Computed values

Task: estimate the r2SCAN result for Sr2RhPd3Ge4 (space group P-4m2).
Answer: absorption cross section per unit volume of a small sphere in water from 400 to 700 nm 32 μm²/μm³ and absorption cross section per unit volume of a small sphere in water from 700 to 1350 nm 4.6 μm²/μm³

Task: estimate the r2SCAN result for ZrTaRu<sub>2</sub> (space group P4/mmm, tetragonal).
Answer: unscreened Drude plasma frequency ħω_p 5.30 eV, lowest plasmon frequency 13.00 eV, solar absorptance of an opaque sample 44 %, visible light transmittance of a 10 nm film 19 %, hyperbolic window width 0.00 eV and interband ε<sub>2</sub> averaged over 800–2500 nm 27

Q: What does r2SCAN give for LaRh<sub>2</sub>Ge<sub>2</sub> (space group P4/nmm, tetragonal)?
A: The ε<sub>2</sub>^inter(0.5 eV) is 56, the ε<sub>2</sub>^inter(0.75 eV) is 51, the ε<sub>2</sub>^inter(1 eV) is 47, the ε<sub>2</sub>^inter(1.25 eV) is 29, the ε<sub>2</sub>^inter(1.5 eV) is 17 and the ε<sub>2</sub>^inter(2 eV) is 12.

Q: What does r2SCAN give for BaPdCuSn2 (space group I-4m2)?
A: The nearest-neighbour bond length d(Cu–Sn) is 2.66 Å, the nearest-neighbour bond length d(Pd–Sn) is 2.66 Å and the nearest-neighbour bond length d(Ba–Pd) is 3.62 Å.

Task: estimate the r2SCAN result for LaNiAg (space group Cmcm, orthorhombic).
Answer: ε<sub>2</sub>^inter(0.5 eV) 37, ε<sub>2</sub>^inter(0.75 eV) 41, ε<sub>2</sub>^inter(1 eV) 31, ε<sub>2</sub>^inter(1.25 eV) 28, ε<sub>2</sub>^inter(1.5 eV) 25 and ε<sub>2</sub>^inter(2 eV) 16

Task: estimate the r²SCAN+rVV10 result for In3AsSe3 (space group Cm).
Answer: band gap pressure coefficient 84.2 meV/GPa, calculated band gap volume deformation potential -2.76 eV, calculated volume deformation potential of the minimum direct band gap -2.35 eV and bulk modulus −V(∂P/∂V) 32.8 GPa

Task: estimate the r2SCAN result for CaAg<sub>2</sub>Au (space group Cmcm, orthorhombic).
Answer: R(450 nm) 69 %, R(550 nm) 69 %, R(633 nm) 68 % and R(650 nm) 69 %

Q: What does r2SCAN give for TiCoPt2 (space group P4/mmm)?
A: The R(450 nm) is 63 %, the R(550 nm) is 62 %, the R(633 nm) is 63 % and the R(650 nm) is 63 %.